LaPdNi4 (Cmmm), neutral Ni vacancy (11-fold site), 36-atom cell by r2SCAN+rVV10 => density of states within about 0.4 eV of the Fermi level 0.884 states/eV per atom, spin polarisation near the Fermi level -55.84 %, net spin moment of the cell 9.673 μB, largest spin moment on one atom 0.559 μB
Ti₃Al₇ (P1̄), neutral point defect Al_Ti (next to 10 Al and 2 Ti), 30-atom host supercell by LDA => density of states within about 0.4 eV of the Fermi level 0.474 states/eV per atom
Y₂Sc₆O (Fm3̄m) by LDA => density of states within about 0.4 eV of the Fermi level 1.493 states/eV per atom
Ti3AuH3 (Pm-3n), Mo substituting for Ti, 1 in 12 by GGA-PBEsol => density of states within about 0.4 eV of the Fermi level 0.587 states/eV per atom